First-principles data

monoclinic BaPd$_{2}$SnSb in P2$_{1}$/m
functional: DFT (PBEsol)
Hill-averaged shear modulus G$_{H}$: 24.45 GPa
Young's modulus E in the Hill approximation: 66.71 GPa
polycrystalline Poisson's ratio ν (Hill average): 0.364
polycrystalline longitudinal elastic wave velocity v$_{l}$: 3.709 km/s
polycrystalline shear wave velocity: 1.713 km/s
elastic-constant Debye temperature T$_{D}$: 200.5 K

orthorhombic CrIr$_{3}$ in Pmmn
functional: PET-OMat-S (machine-learned potential)
Hill-averaged shear modulus G$_{H}$: 164.5 GPa
Young's modulus E in the Hill approximation: 419.1 GPa
polycrystalline Poisson's ratio ν (Hill average): 0.274
polycrystalline longitudinal elastic wave velocity v$_{l}$: 5.281 km/s
polycrystalline shear wave velocity: 2.946 km/s
elastic-constant Debye temperature T$_{D}$: 407.4 K

rhombohedral ordered In$_{0.2}$Al$_{0.8}$As$_{0.2}$Sb$_{0.8}$ in R3m
functional: SevenNet-l3i5 (machine-learned potential)
Hill-averaged shear modulus G$_{H}$: 16.92 GPa
Young's modulus E in the Hill approximation: 45.29 GPa
elastic modulus C$_{11}$: 70.39 GPa
elastic modulus C$_{12}$: 34.91 GPa
elastic modulus C$_{13}$: 33.00 GPa
elastic modulus C$_{33}$: 79.04 GPa

triclinic ordered HfPtZn$_{0.75}$Cd$_{0.25}$ in P$\bar{1}$
functional: PET-OMat-S (machine-learned potential)
Hill-averaged shear modulus G$_{H}$: 55.48 GPa
Young's modulus E in the Hill approximation: 148.4 GPa
Γ-point frequency of the computational cell's topmost phonon branch: 212.7 cm^-1
mixing energy relative to HfPtZn and HfPtCd in the Cmcm structure: 10.53 meV atom⁻¹
polycrystalline Poisson's ratio ν (Hill average): 0.337
polycrystalline longitudinal elastic wave velocity v$_{l}$: 4.013 km/s

Li2Ta5NbO16 in Pc
functional: DFT (PBEsol)
Hill-averaged shear modulus G$_{H}$: 65.04 GPa
Young's modulus E in the Hill approximation: 163.8 GPa
Γ-point frequency of the computational cell's topmost phonon branch: 908.1 cm^-1
mixing energy relative to LiNb$_{3}$O$_{8}$ and LiTa$_{3}$O$_{8}$ in the P21/c structure: -0.992 meV atom⁻¹
polycrystalline Poisson's ratio ν (Hill average): 0.259
polycrystalline longitudinal elastic wave velocity v$_{l}$: 5.097 km/s

Ir8Mg5CdSi2 in Amm2
functional: MACE-MPA-0 (machine-learned potential)
Hill-averaged shear modulus G$_{H}$: 77.20 GPa
Young's modulus E in the Hill approximation: 204.4 GPa
Γ-point frequency of the computational cell's topmost phonon branch: 363.4 cm^-1
polycrystalline Poisson's ratio ν (Hill average): 0.324
polycrystalline longitudinal elastic wave velocity v$_{l}$: 4.766 km/s
polycrystalline shear wave velocity: 2.433 km/s

hexagonal HfNiGe in P6$_{3}$mc
functional: PET-OMat-S (machine-learned potential)
Hill-averaged shear modulus G$_{H}$: 84.39 GPa
Young's modulus E in the Hill approximation: 210.9 GPa
elastic modulus C$_{11}$: 262.7 GPa
elastic modulus C$_{12}$: 108.0 GPa
elastic modulus C$_{13}$: 84.48 GPa
elastic modulus C$_{33}$: 201.7 GPa

tetragonal RhAu$_{4}$ in I4/m
functional: PET-OMat-S (machine-learned potential)
Hill-averaged shear modulus G$_{H}$: 27.08 GPa
Young's modulus E in the Hill approximation: 76.69 GPa
elastic modulus C$_{11}$: 184.4 GPa
elastic modulus C$_{12}$: 133.2 GPa
elastic modulus C$_{13}$: 141.2 GPa
elastic modulus C$_{33}$: 172.9 GPa

tetragonal In$_{2}$AlNAs$_{2}$ in I$\bar{4}$m2
functional: DFT (PBEsol)
Hill-averaged shear modulus G$_{H}$: 33.61 GPa
Young's modulus E in the Hill approximation: 88.32 GPa
elastic modulus C$_{11}$: 134.3 GPa
elastic modulus C$_{12}$: 42.96 GPa
elastic modulus C$_{13}$: 63.55 GPa
elastic modulus C$_{33}$: 103.7 GPa

hexagonal Mn$_{3}$CdGe$_{2}$ in P6/mmm
functional: MACE-MPA-0 (machine-learned potential)
remark: doubtful: it relaxed to a cell whose proportions differ from the given one's by over 8%
Hill-averaged shear modulus G$_{H}$: 54.18 GPa
Young's modulus E in the Hill approximation: 133.5 GPa
elastic modulus C$_{11}$: 154.3 GPa
elastic modulus C$_{12}$: 43.78 GPa
elastic modulus C$_{13}$: 49.29 GPa
elastic modulus C$_{33}$: 154.3 GPa

BiSb3Se4Te2 in Cm
functional: rVV10
Hill-averaged shear modulus G$_{H}$: 20.96 GPa
Young's modulus E in the Hill approximation: 52.62 GPa
polycrystalline Poisson's ratio ν (Hill average): 0.256

monoclinic Al$_{3}$Ga$_{3}$PAs$_{2}$Sb$_{3}$ in Cm
functional: MACE-MPA-0 (machine-learned potential)
Hill-averaged shear modulus G$_{H}$: 29.03 GPa
Young's modulus E in the Hill approximation: 74.58 GPa
Γ-point frequency of the computational cell's topmost phonon branch: 402.6 cm^-1
mixing energy relative to Ga$_{6}$PAs$_{2}$Sb$_{3}$ and Al$_{6}$PAs$_{2}$Sb$_{3}$ in the Cm structure: 10.89 meV atom⁻¹
polycrystalline Poisson's ratio ν (Hill average): 0.284
Vickers hardness H$_{V}$ from an empirical formula: 4.384 GPa

Ga3AlN3P in R3m
functional: PBEsol+D3(BJ)
Hill-averaged shear modulus G$_{H}$: 77.90 GPa
Young's modulus E in the Hill approximation: 201.4 GPa
elastic modulus C$_{11}$: 287.1 GPa
elastic modulus C$_{12}$: 109.2 GPa

Al3AsSb2 in P63mc
functional: PET-MAD-S 1.6 (machine-learned potential)
Hill-averaged shear modulus G$_{H}$: 30.61 GPa
Young's modulus E in the Hill approximation: 77.73 GPa
elastic modulus C$_{11}$: 98.81 GPa
elastic modulus C$_{12}$: 38.19 GPa
elastic modulus C$_{13}$: 27.94 GPa
elastic modulus C$_{33}$: 120.6 GPa

hexagonal LiO in P$\bar{6}$m2
functional: DFT (PBEsol)
Hill-averaged shear modulus G$_{H}$: 35.11 GPa
Young's modulus E in the Hill approximation: 91.40 GPa
elastic modulus C$_{11}$: 167.2 GPa
elastic modulus C$_{12}$: 65.50 GPa
elastic modulus C$_{13}$: -5.73 GPa
elastic modulus C$_{33}$: 248.5 GPa

triclinic AgAuHg$_{2}$S$_{2}$ in P$\bar{1}$
functional: r2SCAN meta-GGA
Hill-averaged shear modulus G$_{H}$: 5.91 GPa
Young's modulus E in the Hill approximation: 16.58 GPa
polycrystalline Poisson's ratio ν (Hill average): 0.403
polycrystalline longitudinal elastic wave velocity v$_{l}$: 2.038 km/s
polycrystalline shear wave velocity: 0.822 km/s
elastic-constant Debye temperature T$_{D}$: 95.58 K